Calculated properties

Within DFT-HSE06, fluorine incorporated on the tellurium sublattice in AgInTe4Zn2 (I-42m, #121) is found to have a (+/-) thermodynamic transition level above the valence band edge of 0.92 eV and a (+/-) thermodynamic transition level below the conduction band edge of 0.61 eV.
Within DFT-r2SCAN, BaPt2S3(101) (P41212, #92) (outermost layer a half layer of Pt, subsurface Ba) is found to have an E_surf of 0.98 J/m^2.
Within DFT-r2SCAN, CN4Sr4(100) (Pnma, #62) (outermost layer Sr, subsurface N, N and Sr) (remark: The ionisation energy lies outside the usual range, so it may be wrong) is found to have an E_surf of 0.74 J/m^2.
Within DFT-r2SCAN, paired Cr-on-Nd and Nd-on-Cr antisites in CrNdS3 (Pnma, #62) (charge: 0) is found to have an energy cost of swapping two nearby atoms of 4.01 eV.
Within DFT-r2SCAN, the (10-10) surface of Sc2Fe3Si (P63/mmc) (ending in Sc2Fe over 2 Fe) is found to have a work function of 3.69 eV.
Manganese incorporated on the copper sublattice in CuGaO3SSr2 (P4/nmm, #129) (growth conditions most conducive to defect formation) was studied in r2SCAN with HSE06 band edges (remark: further charges may be stable), where its defect formation energy at mid-gap equals 1.93 eV.
Chlorine incorporated on the oxygen sublattice in dibarium trisilicate (P21/c, #14) (Wyck. 4e, frac. coords [0.23, 0.23, 0.48]) was studied in r2SCAN with HSE06 band edges, where its (+/-) thermodynamic transition level above the valence band edge equals 4.77 eV and its (+/-) thermodynamic transition level below the conduction band edge equals 1.53 eV.
Within r2SCAN with HSE06 band edges, nitrogen incorporated on the oxygen sublattice in double perovskite Ba2CaO6Te (growth conditions most conducive to defect formation) is found to have a defect formation energy at mid-gap of 3.39 eV.